1. Al4P2AsSb in Pmm2, orthorhombic: PET-OMAD-S+D3(BJ) (machine-learned potential) G_Hill 34.30 GPa, Hill Young's modulus EH 89.06 GPa, VRH Poisson's ratio 0.298, theoretical Vickers hardness (Hv, empirical model) 5.179 GPa, longitudinal wave speed cL in a polycrystal 5.918 km/s, isotropic aggregate VS 3.172 km/s